Calculated properties

* In3GaTeSe3 in Cm: PBEsol+D3(BJ) (remark: doubtful: the gap is so narrow that the bands may be inverted) mean electron mass 0.06 electron masses
* ordered BiSbSe0.5Te2.5 in Pm, no. 6, sheet, 1 ML: PBE+D3(BJ) mean electron mass 0.10 electron masses
* arsenic(III) telluride in C2/m, no. 12, sheet, 2-layer-thick film: r²SCAN+D3(BJ) mean electron mass 0.08 electron masses
* sodium lithium carbonate in C2/m, no. 12: GGA-PBEsol mean electron mass 0.70 electron masses
* MoSSe in Cm, no. 8, sheet, 2-layer-thick film: DFT-LDA mean electron mass 0.56 electron masses
* InGaAlP3 in Imm2: r2SCAN meta-GGA mean electron mass 0.17 electron masses
* ordered Cd0.25Mg0.25Zn0.5Te in Pm, no. 6: rev-vdW-DF2 mean electron mass 0.10 electron masses
* GeS2 in P42/nmc: PBEsol+D3 mean electron mass 0.20 electron masses
* V2MoO8 in Cm, no. 8, sheet, 2-layer-thick film: r²SCAN+rVV10 mean electron mass 1.08 electron masses
* Rb3B2Ta3O12 in P-62m, no. 189: GGA-PBEsol mean electron mass 0.53 electron masses
* Sn3S2Se4 in C2/m, no. 12: DFT-LDA mean electron mass 0.29 electron masses
* ordered InGa0.5Al0.5O3 in Cm, no. 8: GGA-PBE mean electron mass 0.22 electron masses
* MgAl2Se4 in Fd-3m, no. 227: PBEsol+U mean electron mass 0.36 electron masses
* In4HfGeSi2O14 in Cm, no. 8: mBJ mean electron mass 0.45 electron masses
* ordered MgSi0.5Ge0.5O3 in R3, no. 146: revPBE+D3(BJ) (remark: doubtful: the cell isn't fully relaxed) mean electron mass 0.41 electron masses
* W3MoS6Te2 in Pm: r²SCAN+D3(BJ) mean electron mass 0.64 electron masses